First-principles data

* Pd3Se2 [Cmcm], (100) surface, 3.6 Å film: vdW-DF-C09 work function 5.07 eV
* CuPt5 [Cmmm], (010)-oriented surface, film 5.8 angstroms in thickness: BEEF-vdW density of states within about 0.2 eV of the Fermi level 1.441 states/eV per atom
* Ba3Mg4Zn4 [I-42m], neutral Zn vacancy, 33-atom cell, from the pure elements: r²SCAN+SOC (remark: doubtful: it includes the strain energy of another functional's geometry) defect formation energy 0.41 eV
* ZrAg3NaSe2S2 [Cmm2]: GAM bulk modulus 22 GPa
* VLi2GeO5 [P4/nmm], germanium-site tin (Sn(Ge)), site fraction 1/4: DFT-r2SCAN net spin moment of the cell 4 μB, largest spin moment on one atom 0.776 μB
* tau-MnAl [P4/mmm], Bi substituting for Mn, 1 in 16: DFT-HSE06 (remark: doubtful) substitution energy 2.06 eV
* AgAu5Sc6 [Cmmm]: DFT-PBEsol (remark: without LO-TO splitting) top optical phonon 257 cm⁻¹
* Pd3NbMg2 [P4/mmm], (110)-oriented surface, film 10.3 angstroms in thickness: PET-MAD-S 1.6 (machine-learned potential) surface energy 1.57 J/m²